initially bare bixbyite In2O3(111), after adsorbing 5.1 HBr per nm², removal of one surface atom as InBr3(g), 1.78 nm² cell; HSE06//r²SCAN+rVV10 (remark: not checked against measurements; a rebuilt layer, which a real surface needn't reach; an upper bound); energy cost of removal at the easiest site found, with any ligands abstracted from the surface 1.67 eV
an intermediate of the gas-phase ligand exchange MoO2Cl2 + BH3 → MoH(O)2Cl + BH2Cl, singlet, whose only reacting bonds are the old Mo-Cl and the new Mo-H, off the path; ωB97X-D3(BJ); B–Cl separation for the bond created by the reaction 4.28 angstrom; Mayer bond index of the B-Cl bond that the reaction creates 0.00
Mg/Hf co-doped zinc-blende AlN (16.7% Mg and 16.7% Hf, as fractions of cation sites), unstressed, disorder represented by a single Al₃₂Mg₈Hf₈N₄₈ quasirandom cell; r²SCAN+rVV10 (remark: not checked against measurements); a-axis length 4.512 angstrom
bilayer of WSSe (S-W-Se from the bottom) on MoSSe (Se-Mo-S from the bottom) sliding from AbA BaB to AbA CbC stacking, atomic planes listed from the bottom, A/B/C for anions, layers strained to share one in-plane unit cell; r²SCAN+rVV10 (remark: not checked against measurements); 2D ferroelectric polarization (half the magnitude of the out-of-plane dipole change per area on switching) 0.010 pC/m; areal interlayer binding energy with AbA BaB stacking order 21.60 meV Å⁻²; sliding barrier Eb from the AbA BaB state 19.19 meV per unit cell; interlayer sliding barrier per unit area starting from the AbA BaB configuration 2.116 meV Å⁻²; energy barrier to leaving the AbA CbC stacking order by sliding 8.18 meV per unit cell; peak interfacial shear stress for layers sliding out of the AbA BaB configuration 494 MPa
amorphous In-Ga-O with In:Ga = 3:1, O atom (of a hydroxyl; neighbours In at 2.22 Å (which has 6 O), In at 2.26 Å (6 O), In at 2.60 Å (7 O); H at 0.975 Å; 0.97 Å from the defect) at interstitial H (charge +1; as a hydroxyl; nearest metals In at 2.6 Å, In at 2.7 Å, In at 2.8 Å, Ga at 2.9 Å and In at 3.5 Å); LAK ΔSCF on r²SCAN geometries (remark: a learned potential made the glass; without the cell's charged background, about 0.2 eV higher per unit of positive charge); O 1s XPS binding energy shift vs. the mean over O atoms in the defect-free film 1.69 eV
aqueous equilibrium [WO2(O2)(OH)]⁻ + H2O2 ⇌ [WO(O2)2(OH)(H2O)]⁻, ligand, in any protonation state: peroxide; r²SCAN-D4/SMD//B3LYP-D4 with no outer waters (remark: not checked against measurements, and ωB97M-V/SMD's mean absolute error on binding constants is 8.1 log units); decimal logarithm of the equilibrium constant K at 25 °C 6.8
one Fe atom on unsupported monolayer h-BN with a four-atom pore (one N and its three neighbours missing); r²SCAN+rVV10 (remark: this method missed its lab check); binding energy at the most stable site, relative to the free atom (positive = bound) 8.01 eV; ETS (through-sheet penetration, free atom = 0) -7.95 eV; most favorable site energy measured from bulk iron -3.12 eV; E_f of the penetration transition state (μ_Fe = bulk Fe) -3.07 eV; ΔE_min (ref. adatom on pristine sheet) -7.61 eV; transition-state energy for passing through the sheet, relative to an adatom on the pristine sheet -7.56 eV
vacuum-separated HfO₂ (110) slab containing 6 cation planes and constructed from the tetragonal structure (space group P42/nmc), hkl for a 3.6 × 3.6 × 5.2 Å cell, 1×2 in-plane cell, bare, symmetry enforced; PBEsol on r²SCAN+rVV10 geometries (remark: not checked against measurements; keeps its phase only while its symmetry is held); γ_surf (mean of both faces) 1.8 J/m^2; E − E(bulk monoclinic P21/c) 625.6 meV per cation; absolute difference in E_vac between the top and bottom surfaces 0.00 eV
boron- and yttrium-codoped wurtzite AlN, with 12.5% and 12.5% of cation sites occupied, respectively, unstressed, disorder represented by a single Al₃₆B₆Y₆N₄₈ quasirandom cell; DFT (PBEsol) (remark: the same calculation in r2SCAN+rVV10 missed its lab check); k_t² 7.5 %
metallic silver (Fm3̄m), substitutional Fe on the Ag site at the maximum of the generalized stacking fault energy (GSFE) curve for 1/6[112̄] slip on the (111) plane; PBEsol on r²SCAN geometries (remark: not checked against measurements); ΔE_seg (site adjacent to the fault plane, nearest position, negative = segregation favored) 0.045 eV; E_seg at the most stable site near the fault, negative for binding 0.009 eV
gas-phase dissociative ionization e⁻ + Nb(OMe)3 → Nb(OMe)2 + OCH3⁺ (rearranged) + 2 e⁻; r²SCAN-D4//ωB97X-D3(BJ) (remark: not checked against measurements); thermodynamic threshold energy at 0 K 11.20 eV
magnesium monoxide (Fm3̄m), Al_Mg, charge state +1, free-carrier scattering neglected, defect concentration 1 × 10²⁰ cm⁻³, T = 300 K, RTA; r²SCAN + T-matrix and Boltzmann transport (remark: this method missed its lab check on dopants that give free carriers; the defect's scattering is probably a little low); frequency below which phonons contribute 50% of κL 6.3 THz; phonon mean free path (MFP) at which cumulative κ reaches 50% of the total 40 nm
β-trisilicon tetranitride (P6₃/m), V_Si, charge -1, spin 1/2, about C1 symmetry, nucleus: Si with 4 N at 1.69 to 1.74 Å, 1.69 Å from the atom with the most spin; DD-PBE0 on HSE06 geometries; ∫(ρ↑ − ρ↓) dV over the atom's Voronoi cell 0.011 electrons
a-InGaZnO₄ model prepared by cooling at 270 K/ps, O atom (bonded to 1 In, 1 Ga and 1 Zn; 3.43 Å from the defect) at an O vacancy (charge +2; the missing O was bonded to 1 In, 1 Ga and 1 Zn; nearest metals In at 2.6 Å, Zn at 2.7 Å, Zn at 2.8 Å, Ga at 2.9 Å and In at 3.1 Å); HSE06 on r²SCAN geometries (remark: such values missed their lab check; a learned potential made the glass; includes a lasting rearrangement of the glass); oxygen-17 quadrupolar coupling C_Q 5.19 MHz
gas-phase reaction Sc(dmae)3 → Sc(dmae)2 + dmae, dmae: 2-dimethylaminoethoxo; a collision-limit estimate on r²SCAN-D4//PBE0-D3(BJ) (remark: not checked against measurements; the functionals disagree widely); upper-bound log10 k(p→∞) at 200 °C, with k in s⁻¹ -31.1; upper-bound log10 k(p→∞) at 300 °C, with k in s⁻¹ -21.9; upper-bound log10 k(p→∞) at 400 °C, with k in s⁻¹ -15.4
Zr₂Zn (I4/mmm); optB88-vdW//rev-vdW-DF2 (remark: not checked against measurements; has imaginary modes); formation enthalpy -0.2 eV per atom
Si₀.₅Ge₀.₅(100)-(2×1), with one F on each dimer atom, etch step (*Si)2GeF2 → the surface without it + GeF2(g) (GeF2 leaving; once the site has reacted with 1 F2), Ge site, starting bonds (Å): F 1.72, F 1.77, Si 2.39, Si 2.40, cell 1.22 nm²; transition-state theory on RPBE//r²SCAN+rVV10 (remark: r2SCAN+rVV10 missed its lab check on barriers; one random arrangement of the alloy; the products lie above the transition state); log10 of the first-order rate constant k (s⁻¹) for crossing the barrier at 25 °C -16.8; log10 of the first-order rate constant k (s⁻¹) for crossing the barrier at 250 °C -3.7; log10 of the first-order rate constant k (s⁻¹) for crossing the barrier at 600 °C 3.3
the reaction SiBrI2* → SiI2* + Br* on Si-terminated hexagonal MoSi2(10-11); rev-vdW-DF2 (remark: this method missed its lab check; the surface itself rearranges); activation energy from the adsorbed reactant 0.32 eV
free-standing (001) slab of polar orthorhombic (Pca21) ZrO₂ with 6 cation layers, polar along c, 1 O removed from each face per 27 Å² cell and 2 F added per O removed, polarity labels refer to the as-cut slab; one-shot HSE06 on r²SCAN+rVV10 orbitals and geometries (remark: not checked against measurements); energy of the parent bulk crystal relative to the bulk monoclinic (P21/c) phase 62.4 meV per cation
the aqueous cleavage of the Ga-P bond of GaCl2(H2O)-PH2 (a cluster model of GaP) by HF, 3 further explicit waters, etchant at 1 mol/L, a path on which the metal first binds the new group; LC-ωPBE-D3(BJ)/SMD//B3LYP-D4 (remark: this method missed its lab check; the metal has fewer neighbors than in many solids, so may react far more easily than its film; the metal may hold too few waters; ωB97M-V's barriers on metals are below measured ones); Δ‡G at 25 °C (greatest increase from the reactants or any preceding local minimum) 32.0 kJ mol⁻¹; log10 of the Eyring rate constant per bond (s⁻¹) at 25 °C and 1 M etchant 7.2
gaseous GeH2Et⁻, singlet, anion of: ethyldihydridogermanium; ωB97X-D3(BJ); zero-point energy 2.110 eV
TiN(001)/P4mm-PbTiO₃(001)/TiN(001) capacitor under short-circuit boundary conditions, 17 cation planes thick, ending in TiO2, rock-salt TiN strained to fit the film, abrupt single-domain model; LDA on r²SCAN+rVV10 geometries (remark: not checked against measurements; the electrode is strained by up to 8.1%; sensitive to the k-mesh; carriers spilled into the film in r2SCAN+rVV10, so barriers and fields reflect a pinned band edge, not the interface); internal electric field along the film normal (positive along the polarization) -1.4 MV/cm
BuSH adsorbed on bare θ-TaN(0001), ending in Ta, coverage 1.12 per nm², intact; rev-vdW-DF2 (remark: the surface is metastable, as it has a lower form; at best metastable, as a reacted form is lower in r2SCAN+rVV10); min. d(S–Ta), adsorbate S to surface Ta 2.46 angstrom
an O vacancy in amorphous In-Ga oxide (In:Ga = 1:1), mean over samples, Fermi level at the conduction band minimum, against ½O2; HSE06 hybrid DFT (remark: a learned potential made the glass; not checked against measurements); sum of the lowest formation energy and the long-range migration barrier, charge +2 3.36 eV